Calculated properties

beta-trisilicon tetranitride, Ti_Si–Mg_Si, charge -1, spin 1/2, about C1 symmetry, nucleus: Si with 4 N at 1.72 to 1.74 Å, 1.74 Å from the atom with the most spin, the lower in isotropic coupling's size of 2 such by DD-PBE0 on HSE06 geometries (remark: the isotropic part lacks core polarization) → Si-29 contact hyperfine constant 28.1 MHz, silicon-29 dipolar hyperfine coupling constant (A∥ − A_iso)/2 0.41 MHz
elemental silicon (Si), Cr_i–In_Si, charge 0, spin 5/2, about C3v symmetry, nucleus: Si with 4 Si at 2.32 to 2.36 Å, 4.82 Å from the atom with the most spin, mean of 3 alike by hybrid DFT (HSE06) (remark: the isotropic part lacks core polarization) → Si-29 contact hyperfine constant -5.71 MHz, silicon-29 dipolar hyperfine coupling constant (A∥ − A_iso)/2 -0.32 MHz
low quartz (silicon(IV) oxide), Zr_Si–N_O, charge +2, spin 1/2, about C1 symmetry, nucleus: Si with 4 O at 1.58 to 1.74 Å, 2.74 Å from the atom with the most spin by hybrid DFT (HSE06) (remark: the isotropic part lacks core polarization) → Si-29 contact hyperfine constant 5.71 MHz, silicon-29 dipolar hyperfine coupling constant (A∥ − A_iso)/2 -1.14 MHz
3C-SiC (space group F-43m), Zn on Si's site, 3C polytype, charge 0, spin 1, about C3v symmetry, nucleus: Si with 4 C at 1.87 to 1.90 Å, 1.87 Å from the atom with the most spin, mean of 6 alike by r2SCAN on HSE06 geometries (remark: the isotropic part lacks core polarization) → Si-29 contact hyperfine constant 8.90 MHz, silicon-29 dipolar hyperfine coupling constant (A∥ − A_iso)/2 -0.72 MHz
zincblende SiGe, point defect W_i, an ordered alloy, charge +1, spin 1/2, about C3v symmetry, nucleus: Si with 4 Ge at 2.40 to 2.51 Å and 1 W at 2.44 Å, 2.44 Å from the atom with the most spin, mean of 3 alike by PBEsol on HSE06 geometries (remark: sensitive to the k-mesh; the isotropic part lacks core polarization) → Si-29 contact hyperfine constant -2.40 MHz, silicon-29 dipolar hyperfine coupling constant (A∥ − A_iso)/2 -1.19 MHz
HfZrO4 (space group Pc), C on O's site next to Si on Hf's site, polar orthorhombic phase, Hf and Zr in alternate (001) planes, charge +1, spin 1/2, on the O site with 2 Hf and 1 Zr at a mean 2.11 Å, about C1 symmetry, nucleus: Si with 3 O at 1.65 to 1.70 Å and 1 C at 1.85 Å, part of the defect, 1.85 Å from the atom with the most spin by r2SCAN on HSE06 geometries (remark: the isotropic part lacks core polarization) → Si-29 contact hyperfine constant 44.7 MHz, silicon-29 dipolar hyperfine coupling constant (A∥ − A_iso)/2 -2.98 MHz
hafnon (hafnium(IV) silicate), vanadium-on-Hf substitution, charge -2, spin 3/2, about C2v symmetry, nucleus: Si with 4 O at 1.61 to 1.63 Å, 2.73 Å from the atom with the most spin by PBEsol on HSE06 geometries (remark: the isotropic part lacks core polarization) → Si-29 contact hyperfine constant -1.77 MHz, silicon-29 dipolar hyperfine coupling constant (A∥ − A_iso)/2 -0.70 MHz